Simulation summary

W₂Mo₂Te₅SSe₂ in Pm
functional: rVV10
remark: doubtful: it relaxed to a cell whose proportions differ from the given one's by over 8%
bulk modulus K: 44 GPa

CdZn₂SeTe₂ in P2, -1.2% uniaxial strain along [010]
functional: HSE06
calculated minimum direct band gap: 1.083 eV
E_strained − E_unstrained: 0.760 meV/atom
axial stress under uniaxial loading (tensile positive): -0.775 GPa

SrN3F in P21/m
functional: r2SCAN
conduction-band effective mass: 1.33 mₑ

Li3InAl2Se6 in I-4
functional: r2SCAN
calculated VBM–CBM gap: 2.90 eV